DFT results

DFT-LDA run on In2Ga4P2Sb3As [P1] finished: ΔE_mix vs. Imm2 InGa2PAs2 and Imm2 InGa2PSb2 = 7.822 meV/atom